ZrTi$_3$O$_8$ [P2/m], -1% equibiaxial strain in (010)
functional: rigid-ion Morse (force field)
strain energy: 3.063 meV per atom
average in-plane stress (σ$_{xx}$ + σ$_{yy}$)/2 (tensile > 0): -4.509 GPa

epsilon-TaN [P$\bar{6}$2m], +2% equibiaxial strain in (0001)
functional: PET-OMAD-S (machine-learned potential)
strain energy: 17.05 meV per atom
average in-plane stress (σ$_{xx}$ + σ$_{yy}$)/2 (tensile > 0): 11.73 GPa

HgZn2Sn3P6 [P-4m2], +1% biaxial strain in the (110) plane
functional: DFT-PBE
strain energy: 1.190 meV per atom
average in-plane stress (σ$_{xx}$ + σ$_{yy}$)/2 (tensile > 0): 0.870 GPa

Al$_2$InGaTeSe$_3$, isolated sheet, biaxially strained in plane by -1%
functional: DFT (LDA)
strain energy: 1.764 meV per atom
mean in-plane stress (σ$_{xx}$ + σ$_{yy}$)/2 (negative in compression): -0.907 N/m

NaAuF$_4$ [I4/mcm], +2% equibiaxial strain in (110)
functional: DFT-PBE
strain energy: 2.116 meV per atom
average in-plane stress (σ$_{xx}$ + σ$_{yy}$)/2 (tensile > 0): 1.145 GPa

AuScSe$_2$ [P3m1], +2.4% equibiaxial strain in (11$\bar{2}$0)
functional: DFT-PBE
remark: doubtful: it relaxed to a cell whose proportions differ from the given one's by over 8%
strain energy: 2.800 meV per atom
average in-plane stress (σ$_{xx}$ + σ$_{yy}$)/2 (tensile > 0): 0.656 GPa

Hf$_3$W$_3$Zr$_2$C$_4$ [P3m1], (0001) plane strained biaxially by +3.6%, remaining dimensions unchanged
functional: PET-MAD-S 1.6 (machine-learned potential)
strain energy: 46.83 meV per atom
average in-plane stress (σ$_{xx}$ + σ$_{yy}$)/2 (tensile > 0): 13.27 GPa

HfZrS4 [P2/m], +2.25% shear strain between [010] and [100]
functional: PBE+D3(BJ)
strain energy: 0.436 meV per atom
shearing stress: 0.288 GPa

InSbTe$_3$, isolated sheet, uniaxial Δa/a$_0$ = -1%, with a the shortest lattice vector
functional: PET-MAD-S 1.6 (machine-learned potential)
remark: doubtful: the cells may differ in a second way, such as a distortion that only some of them made, so their differences needn't come from the stated change
strain energy: -2.819 meV per atom
in-plane uniaxial stress (+ tensile, − compressive): 0.594 N/m

orthorhombic NaBF$_4$, -1% equibiaxial strain in (001)
functional: DFT-PBE
strain energy: 0.967 meV per atom
average in-plane stress (σ$_{xx}$ + σ$_{yy}$)/2 (tensile > 0): -0.578 GPa

RbPb$_2$I$_5$ [I4/mcm], +1.5% equibiaxial strain in (110)
functional: PBE+D3(BJ)
strain energy: 1.724 meV per atom
average in-plane stress (σ$_{xx}$ + σ$_{yy}$)/2 (tensile > 0): 0.496 GPa

SnS$_2$ [I4/m], uniaxially strained by +1.5% along [001]
functional: SevenNet-0 (machine-learned potential)
strain energy: 0.891 meV per atom
longitudinal stress in uniaxial tension (+) or compression (−): 0.672 GPa

Mg6S5Se [P3m1], +1% biaxial strain in the (10-10) plane
functional: SevenNet-0 (machine-learned potential)
strain energy: 1.254 meV per atom
average in-plane stress (σ$_{xx}$ + σ$_{yy}$)/2 (tensile > 0): 0.846 GPa

Li2VBiO6 [R3], +2% biaxial strain in the (0001) plane, other dimensions held
functional: DFT-PBEsol
strain energy: 6.057 meV per atom
average in-plane stress (σ$_{xx}$ + σ$_{yy}$)/2 (tensile > 0): 4.767 GPa

CoNi$_4$Si$_{10}$ [I4/mmm], +1% equibiaxial strain in (001)
functional: MACE-MPA-0 (machine-learned potential)
strain energy: 1.526 meV per atom
average in-plane stress (σ$_{xx}$ + σ$_{yy}$)/2 (tensile > 0): 1.823 GPa

Cu$_2$FeSSe$_2$ [P3m1], uniaxially strained by +1% along [11$\bar{2}$0]
functional: PET-OMat-S (machine-learned potential)
strain energy: -1.298 meV per atom
longitudinal stress in uniaxial tension (+) or compression (−): 0.509 GPa